First-principles data

| Crystal | Symmetry | Case | Functional | Result |
|---|---|---|---|---|
| Si3AsH6 | P-3 | (0001) surface | r²SCAN | VBM depth below vacuum 6.58 eV |
| ScRu2Sb | Fm-3m | - | r2SCAN+rVV10 | net magnetization 0.00 μB/atom |
| BeNiAl4O8 | R-3m | - | r2SCAN+U | net magnetization 0.00 μB/atom |
| Y3Al4Si5 | R-3m | - | r²SCAN | calculated VBM–CBM gap 0.00 eV |
| TlInO2 | R-3m | (0001) surface | r²SCAN | VBM depth below vacuum 5.09 eV |
| LiRh6In5 | P2/m | - | r²SCAN | net magnetization 0.00 μB/atom |
| CoIr2B2 | R-3m | - | r²SCAN | cell volume per atom 10.6 Å³ per atom |
| Lu14RhHfW8O48 | P2 | - | r²SCAN | bulk modulus B_0 181 GPa |
| NaTiW5Si12N24 | Pm | - | r2SCAN+rVV10 | bulk modulus B_0 105 GPa |
| HfAl2Si | I4/mmm | - | r²SCAN | bulk modulus B_0 123 GPa |
| K2H(CN) | R3m | (10-14) surface | r2SCAN+rVV10 | specific surface energy 0.19 J/m² |
| Ca3MoO6 | R3 | - | r²SCAN | theoretical density 3.91 g/cm^3; ΔE vs. competing phases 28 meV atom⁻¹; energy of cohesion 5.81 eV per atom |
| Hf3Mo9N16 | P2/m | - | r²SCAN | theoretical density 8.64 g/cm^3; ΔE vs. competing phases 24 meV atom⁻¹; energy of cohesion 6.17 eV per atom; DOS(E_F) 0.04 per eV per atom |
| Cu2HgSiTe3S | Cm | - | HSE06 with spin-orbit coupling where it matters, at 300 K | valence-band DOS effective mass m_d* from HSE06 0.35 m0 |
| La5Ni11 | R3m | interstitial C | r²SCAN | C binding energy (one added atom) 0.65 eV; change in cell volume induced by one extra carbon atom 21.9 Å3; ΔM_tot of the cell on adding one C atom 0.00 μ_B |
| Ca4V2O9 | P2_1/m | (001) surface | r2SCAN+U | VBM depth below vacuum 5.10 eV |